Calculated properties

Crystal & Symmetry & System & Method & Remark & E$_m$ along [010] (no ZPE) [eV] & Migration energy E$_m$ along [010] including r2SCAN ZPE [eV] \\
\hline
orthorhombic Ni$_2$Si & Pnma & Ar$_\text{i}$ diffusion, stable configuration: substitutional Ar on the Si sublattice plus the ejected Si atom & RPBE on rescaled r2SCAN geometries & not checked against measurements; the whole cell distorts with the interstitial, so it may depend much on the cell's size; the small cell strains the interstitial, raising its energy; the small cell strains the saddle, raising its energy; one hop wasn't confirmed by a DFT saddle, so a barrier may be higher; a lower path may have been missed; reaching this path from the most stable site may cost more & 0.74 & 0.74 \\